With rev-vdW-DF2, we obtain for the adsorbate cyclo[C(CCH$_2$)CCCHCH] on a NiSi(111) slab with Ni and Si both in the terminating layer a nearest-neighbour C_ads–Si_surf distance of 1.88 Å, a nearest-neighbour C_ads–Ni_surf distance of 2.06 Å and a r$_{max}$(C–C), adsorbate-internal bonds of 1.48 Å.
With spin-polarized r2SCAN+rVV10 on geometries relaxed without spin, we obtain for a P4mm KNbO$_3$(001) ferroelectric capacitor with LaO-terminated LaNiO$_3$(001) top and bottom electrodes in short circuit (17 cation planes thick, ending in NbO2, cubic perovskite LaNiO3 strained to fit the film, abrupt single-domain model) (remark: the same calculation in r2SCAN+rVV10 missed its lab check; sensitive to the k-mesh; carriers spilled into the film in r2SCAN+rVV10, so barriers and fields reflect a pinned band edge, not the interface; rough, as the potential in the film isn't linear; includes any change in the interface's bonding) a switching-induced shift of the electron injection barrier (P away from minus toward the electrode) of 0.02 eV.
Calculations on the reaction HfCl4 → HfCl3* + Cl* at a full inhibitor layer of (dimethylamino)trimethylsilane (bound by SiMe3(NMe2) → SiC5H14N* + ½ H2; 2.0 per nm²) on bare Cu(100) (1.01 nm² cell) with rev-vdW-DF2//r2SCAN+rVV10 (remark: not checked against measurements; the inhibitors move aside, over an unknown barrier) yield a reaction energy from the separated reactants to the adsorbed products of -0.68 eV.
With rev-vdW-DF2, we obtain for the SiICH$_3$* → CH$_3$* + SiI* step on the Si-terminated PtSi(011) surface, indexed with b < a < c (remark: not checked against measurements) a reaction energy relative to isolated adsorbed species, without coadsorbate interactions of -0.49 eV.
With r2SCAN+rVV10, we obtain for the reaction HfI3* + F* → Hf vacancy + HfFI3(g) at a top Hf atom (originally bonded to 5 F and 1 O) on amorphous HfO$_2$ with 6.7×10¹⁴ F atoms/cm² (1.19 nm² cell) (remark: not checked against measurements; a state may be metastable; one patch of a glass that a learned potential made; the surface is metastable, as it has a lower form) a desorption energy of the volatile etch product of 4.05 eV.
Calculations on the band of the C-C stretch of CH bonded to two C and Hf (2 modes per cell) at the reacting site after the step Si-H* + HfCp(NMe2)3 → Si-Hf(C5H5)(NMe2)2* + HNMe2 on Si(100)-(2×1), with one H on each dimer atom (1.2 nm² cell) with r2SCAN+rVV10 (remark: the product may have lower forms) yield a harmonic vibrational frequency (intensity-weighted average) of 1391 cm-1 and a harmonic frequency with H replaced by D of 1365 cm-1.
Calculations on a Cu$_{\mathrm{Ga}}$ center in β-gallium oxide (charge +1, spin 3/2, on the Ga site with 6 O at a mean 2.00 Å, about Cs symmetry, nucleus: Ga with 4 O at 1.82 to 1.89 Å, 3.4 Å from the atom with the most spin, mean of 2 alike) with PBEsol on HSE06 geometries (remark: not a gapped ground state in this method) yield a ⁶⁹Ga nuclear quadrupole coupling eQV_zz/h of 22.9 MHz and a site spin magnetisation (Voronoi-cell integration) of 0.002 electrons.
With HISS, we obtain for V_O in a-In-Ga-Zn-O (In:Ga:Zn = 1:4:1) (174-atom sample no. 1, Fermi level at the conduction band minimum, against ½O2) (remark: a learned potential made the glass; not checked against measurements) a formation energy of the most favorable site in the +2 charge state of 2.97 eV.
With RPBE//r2SCAN+rVV10, we obtain for the reaction Mg(C5H5)2(g) → MgC5H5* + C5H5* (dissociative adsorption; MgC5H5 goes to the As atom and C5H5 to the Ga atom) at two bonded surface atoms (bare Ga and bare As) on clean GaAs (110) (1.35 nm² cell) (remark: not checked against measurements) an adsorption energy prior to reaction, negative for binding of 0.31 eV and an overall reaction energy, from the separated reactants to the product of 0.60 eV.
With B2GP-PLYP-D3(BJ)//ωB97X-D3(BJ), we obtain for dissociative electron attachment to gas-phase PbS$_2$ yielding S⁻ and PbS (remark: not checked against measurements) a 0 K thermochemical threshold energy of -0.29 eV.
Calculations on a Ga atom (in C4H10Ga; bonded to 2 C, and to 3 Co of the surface) of reacted GaEt3 (split into C4H10Ga (on Co) and C2H5 (on Co)) on clean Co(0001) (coverage 1.19 per nm²) with RPBE ΔSCF on r2SCAN+rVV10 geometries (remark: not checked against measurements; other products may be lower) yield a core-level Ga 2p3/2 binding-energy shift (relative to Ga bonded to 3 C in gaseous GaEt3, after adding the adsorbate-free surface's work function) of -1.82 eV.
With transition-state theory on ωB97M-V//r2SCAN+rVV10, we obtain for the reaction O-H* + HfCp(NMe2)3 → O-Hf(C5H5)(NMe2)2* + HNMe2 (HfCp(NMe2)3 = (cyclopentadienyl)tris(dimethylamido)hafnium) at a full inhibitor layer of benzotriazole (bound by benzotriazole + OH* → C6H4N3* + H2O; 2.1 per nm²) on amorphous SiO$_2$ film surface with an areal OH density of 4.1/nm² (1.45 nm² cell, gas at 10 Pa) (remark: not checked against measurements; from a constrained structure, not a true saddle; one patch of a glass that a learned potential made; the slab has a lower form; the top may be a constrained point on the way into the layer; with estimated vibrations) an activation energy of the reaction from the adsorbed state, from the local Arrhenius slope at 250 °C of 0.35 eV, a log10 of the rate constant from the adsorbed state in s⁻¹ at 250 °C of 8.6, a common logarithm of the rate coefficient for the reverse process (per second) at 250 °C of 3.0 and a log10 of the reaction probability per impingement at T = 250 °C of -0.9.
With transition-state theory on rev-vdW-DF2//r2SCAN+rVV10 (no better than guessing on published processes), we obtain for the initial uptake of MoCl5 after the inhibitor dichlorodimethylsilane (100 Pa; a full layer wherever it stays) on bare (100) face of TiN vs. amorphous SiO$_2$ with 4.1 OH per nm² (precursor at 10 Pa) (remark: this method missed its lab check on sticking probabilities; first steps on ideal surfaces, not a film's selectivity; one patch of a glass that a learned potential made; the slab has a lower form; this approach missed its lab check on selectivity; uptake on SiO2 may be too low; uptake on TiN(100) may be too high) a log10(rate on TiN(100) / rate on SiO$_2$) at 250 °C of 2.0, a log10(rate on TiN(100) / rate on SiO$_2$) at 400 °C of 2.5 and a log10(rate on TiN(100) / rate on SiO$_2$) at 550 °C of 2.8.
Calculations on H$_2$O adsorbed on the Si-terminated (10$\bar{1}$1) surface of hexagonal MoSi$_2$ with detailed balance with unit sticking on rev-vdW-DF2 (remark: this method missed its lab check on binding energies) yield a common logarithm of the desorption rate coefficient k$_{des}$ in s⁻¹ at 200 °C of 11.8, a common logarithm of the desorption rate coefficient k$_{des}$ in s⁻¹ at 300 °C of 12.4 and a common logarithm of the desorption rate coefficient k$_{des}$ in s⁻¹ at 400 °C of 12.8.
With HSE06 ΔSCF on r2SCAN+rVV10 geometries, we obtain for a C atom (bonded to H and 2 C; one of 3 alike) of intact adsorbed MgCp2 on am-InGaZnO$_4$ with a surface OH concentration of 6.9 per nm² (coverage 0.86 per nm²) (remark: not checked against measurements; one small patch, and a learned potential made the glass; the surface is metastable, as it has a lower form; partly dissociated, with a bond stretched by over 18%; a bond of the surface opens) a C 1s BE shift from Cp2Mg vapor (reference atom: C bonded to H, 2 C and Mg) of -1.27 eV.
With PBEsol on rescaled r2SCAN geometries, we obtain for F trapped at a vacancy of Al in ScAl [Pm-3m] (remark: not checked against measurements) a log10 of the vacancy concentration per host atom required to trap 50% of the F at 100 °C of -17.5, a log10 of the vacancy concentration per host atom required to trap 50% of the F at 400 °C of -9.8 and a log10 of the vacancy concentration per host atom required to trap 50% of the F at 800 °C of -6.2.
Calculations on HCN* dissociation to CN* + H* on the HfN(100) surface exposing both Hf and N with optB88-vdW//rev-vdW-DF2 (remark: the same calculation in rev-vdW-DF2 missed its lab check) yield a transition-state energy relative to the gas-phase reactant of -1.07 eV.
With r2SCAN on r2SCAN+rVV10 geometries, we obtain for V in place of Nb at the 180° domain wall on (11-20) in R3c LiNbO3 (the Y wall, charge 0, defect at (0.5, 0.5, 0.5) of the non-polar parent's rhombohedral cell, one defect per 82 Å² of wall) (remark: not checked against measurements) a domain-wall step barrier through the defect, easier direction of 0.332 eV, a harder-direction activation barrier for a domain-wall step across the defect of 0.332 eV, an overall energy barrier for the domain wall to pass the defect, easier direction of 0.467 eV, an overall barrier to wall passage through the defect, higher-barrier direction of 0.468 eV and an intrinsic domain-wall motion barrier (no defect) for the same wall area of 0.214 eV.
With RPBE//rev-vdW-DF2, we obtain for the surface step NH$_3$* + O* → NH$_2$* + OH* on the (10$\bar{1}$1) face of ruthenium an activation energy relative to the separately adsorbed reactants of 1.02 eV.
With rev-vdW-DF2//r2SCAN+rVV10, we obtain for the removal of one surface atom as NH3(g) on GaN(0001), with OH on three in four of the top Ga atoms and H2O on the rest, after adsorbing 5.7 HF per nm² (1.05 nm² cell) (remark: not checked against measurements; a rebuilt layer, which a real surface needn't reach; an upper bound; the polar slab has an unscreened field; the starting surface has a lower form) a minimum removal energy over the sites sampled, any ligands coming from the surface of 2.13 eV.
With PBEsol, we obtain for RuSc$_2$Si$_2$ [C2/m, #12] (r2SCAN structure, axes b < c < a) a ⟨v$_F$⟩ of 2.38 ×10⁵ m/s.
Calculations on an unsupported (001) thin film of brookite-phase TiO$_2$ with 6 cation layers (indexed on a 9.2 × 5.4 × 5.1 Å cell, with 3 H2O taken up on each face per 50 Å² cell) with r2SCAN+rVV10 (remark: this method missed its lab check) yield a surface energy σ (mean of both faces, relative to the crystal and free H2O at 0 K) of 0.09 J m-2 and an E$_{ads}$ per H$_2$O on the clean slab (negative if exothermic) of -1.366 eV.
With HSE06, we obtain for wurtzite Ga$_{0.75}$Sc$_{0.25}$N alloyed with La at 4.17% of the cation sites (stress-free, one quasi-random Ga34Sc12La2N48 cell) (remark: not checked against measurements) a basal-plane static dielectric constant at fixed strain of 10.75 and a static dielectric tensor component ε$_{33}$ at fixed strain of 13.29.
Calculations on an O atom (neighbours Ga at 1.88 Å (which has 5 O), Zn at 2.01 Å (4 O), Zn at 2.02 Å (4 O), Ga at 2.07 Å (4 O); 2.43 Å from the defect) at interstitial H (charge -1; as H on metal; nearest metals Ga at 1.5 Å, Zn at 2.6 Å, Ga at 3.0 Å, Ga at 3.0 Å and Ga at 3.1 Å) in non-crystalline In–Ga–Zn oxide with [In]:[Ga]:[Zn] = 1:3:2 with r2SCAN ΔSCF (remark: not checked against measurements; a learned potential made the glass; usually not the lowest form at this charge; without the cell's charged background, about 0.2 eV higher per unit of positive charge) yield an O 1s chemical shift in binding energy, referenced to the average of all O sites in the defect-free film of -0.12 eV.
With LAK + Boltzmann transport with a constant mean free path, we obtain for In$_3$Ir [P4$_2$/mnm, #136] (r2SCAN structure) (remark: the same calculation in r2SCAN missed its lab check; the mean Hall coefficient's sign depends on the scattering that is assumed) an ordinary low-field Hall coefficient R$_H$ for B ∥ a at 295 K (negative for electrons) of 14.7 ×10⁻¹⁰ m³/C, an ordinary Hall resistivity per unit field ρ$_H$/B at 295 K for weak B along c (negative for electron-like conduction) of -20.5 ×10⁻¹⁰ m³/C and an orientation-averaged normal Hall coefficient at 295 K (low field, negative for n-type conduction) of 3.00 ×10⁻¹⁰ m³/C.
Calculations on wurtzite GaN alloyed with B at 20.8% of the cation sites (stress-free, one quasi-random Ga38B10N48 cell) with LDA (remark: not checked against measurements) yield a c-axis longitudinal speed of sound under open-circuit conditions of 7.93 km/s.
With harmonic transition-state theory on optB88-vdW//rev-vdW-DF2, we obtain for the Langmuir–Hinshelwood step acac(a) + CH$_3$CH$_2$OH(a) → Hacac(a) + CH$_3$CH$_2$O(a) over Ni(111) (Hacac: acetylacetone (enol), acac: acetylacetonate) (remark: the same calculation in rev-vdW-DF2 missed its lab check on barriers; a lower minimum lies just before the saddle) a log10 of the forward rate coefficient in s⁻¹ per surface site at 200 °C, for unit coverages of the reactants of 11.8, a log10 of the forward rate coefficient in s⁻¹ per surface site at 300 °C, for unit coverages of the reactants of 11.8 and a log10 of the forward rate coefficient in s⁻¹ per surface site at 400 °C, for unit coverages of the reactants of 11.9.
With r2SCAN+rVV10, we obtain for perovskite SrTiO3 with 1 In for Ti and 1 Ta for Ti in 8 formula units (lowest arrangement found, stress-free, space group P1) (remark: not checked against measurements; functionals give different space groups) an average In–ligand bond length of 2.105 Å, a minimum bond length around In of 2.097 Å, an effective CN of In atoms of 6, a maximum displacement of indium atoms from their ideal sites of 0.02 Å and a maximum displacement of oxygen atoms from their ideal sites of 0.43 Å.
With PBEsol (partly with r2SCAN force constants) + T-matrix, we obtain for a Cr$_{\mathrm{Si}}$ center in 3C-silicon carbide [F$\bar{4}$3m, #216] (neutral, 2 unpaired electrons) (remark: not checked against measurements; leaves out scattering by the defect's spin or reorientation; from a small supercell, whose images affect the defect strongly) a resonance frequency for phonon scattering of 6.3 THz.
With PBEsol + Boltzmann transport with a constant relaxation time, we obtain for PdLi$_2$Sb [F$\bar{4}$3m, #216] (r2SCAN structure) (remark: the same calculation in r2SCAN missed its lab check on Hall coefficients for a constant mean free path) an ordinary Hall coefficient for ω$_{cτ}$ ≪ 1 at 295 K (R$_H$ < 0 for electrons) of 2.16 ×10⁻¹⁰ m³/C.
With PBEsol, we obtain for the band of the N-H stretch of hydrogen-bonded NH3 bonded to Al (the higher in wavenumber of 2 such; 3 modes per cell) on AlN(0001), with NH2 on three in four of the top Al atoms and NH3 on the rest (1.0 nm² cell) (remark: the slab has an unscreened polarization field) a bond length averaged over the stretching bonds of 1.045 Å.
With PBEsol, we obtain for wurtzite AlN alloyed with Y at 8.33% of the cation sites ((0001) film at +1% biaxial strain, one quasi-random Al44Y4N48 cell, single domain) (remark: not checked against measurements) a 33 component of the piezoelectric stress tensor e of 2.02 C m⁻², a 31 component of the piezoelectric stress tensor e of -0.65 C m⁻², a 15 component of the piezoelectric stress tensor e of -0.29 C m⁻² and an effective piezoelectric stress coefficient e$_{31}$,f of a clamped film of -1.46 C m⁻².